DFT results

Q: What does mBEEF give for Zr₂NiIn [P4/mmm, #123] (remark: doubtful)?
A: The density of states N(E) averaged over approximately EF ± 0.2 eV is 0.971 states/eV per atom.

Q: What does PBEsol give for CuNi2Co3 [P4/mmm]?
A: The density of states N(E) averaged over approximately EF ± 0.2 eV is 1.085 states/eV per atom, the spin polarisation in the vicinity of the Fermi level is -72.13 %, the shear modulus (VRH average) is 105.0 GPa, the Young's modulus (Voigt–Reuss–Hill average) is 272.0 GPa, the C11 is 408.9 GPa and the C12 is 99.03 GPa.

Task: estimate the PBEsol result for Ca₃Ag₂Cu [Cmmm, #65].
Answer: density of states N(E) averaged over approximately EF ± 0.2 eV 0.740 states/eV per atom, shear modulus (VRH average) 19.46 GPa, Young's modulus (Voigt–Reuss–Hill average) 50.67 GPa, orientationally averaged unscreened plasma frequency 5.985 eV, direction-averaged ρλ 9.769 10⁻¹⁶ Ω m² and ν (Hill average) 0.302

Task: estimate the r²SCAN result for Ru₂Co [P6₃/mmc, #194].
Answer: density of states N(E) averaged over approximately EF ± 0.2 eV 0.885 states/eV per atom, spin polarisation in the vicinity of the Fermi level -2.25 % and maximum atom-resolved spin moment 1.760 μB

Task: estimate the HSE06 result for MgPb3SnSe5 [R3m] (on the lattice of MgPb3SnS5).
Answer: density of states N(E) averaged over approximately EF ± 0.2 eV 0.013 states/eV per atom

Task: estimate the r²SCAN result for Ba₂Cd₂Au₄LiZn [C222, #21] (remark: doubtful).
Answer: density of states N(E) averaged over approximately EF ± 0.2 eV 0.411 states/eV per atom

Task: estimate the SG4 result for HfCu₂ [P6/mmm, #191] ((0001) in-plane biaxial strain of +1.5%).
Answer: density of states N(E) averaged over approximately EF ± 0.2 eV 0.532 states/eV per atom, average vF 4.444 10⁵ m/s and half-trace of the in-plane stress tensor (compression negative) 3.306 GPa

Q: What does rev-vdW-DF2 give for Rb₂PdF₅ [P4/mmm, #123] ((100)-plane biaxial strain: +2.4%, cell clamped out of plane)?
A: The density of states N(E) averaged over approximately EF ± 0.2 eV is 0.076 states/eV per atom, the total energy per atom referenced to zero strain is 5.477 meV per atom and the half-trace of the in-plane stress tensor (compression negative) is 1.694 GPa.

Q: What does LDA give for 1T-tantalum(IV) selenide (ε_[11̄00] = +1%, uniaxial)?
A: The density of states N(E) averaged over approximately EF ± 0.2 eV is 0.479 states/eV per atom, the average vF is 5.811 10⁵ m/s, the total energy per atom referenced to zero strain is 0.868 meV per atom and the axial stress under uniaxial loading (tensile positive) is 1.410 GPa.

Task: estimate the r²SCAN result for PtAu₃ [C2/m, #12] ((001)-plane biaxial strain: +2.4%, cell clamped out of plane) (remark: doubtful: the average over energy may be far from the value at the Fermi level itself, and can even change the other way).
Answer: density of states N(E) averaged over approximately EF ± 0.2 eV 0.366 states/eV per atom

Task: estimate the MS-PBEl result for Y₅SbBi₄ [Immm, #71].
Answer: density of states N(E) averaged over approximately EF ± 0.2 eV 0.142 states/eV per atom

Q: What does HSEsol give for Ba₂MnO₃ [Immm, #71] (in the Sr₂MnO₃ lattice)?
A: The density of states N(E) averaged over approximately EF ± 0.2 eV is 0.061 states/eV per atom, the spin polarisation in the vicinity of the Fermi level is 28.92 % and the maximum atom-resolved spin moment is 2.900 μB.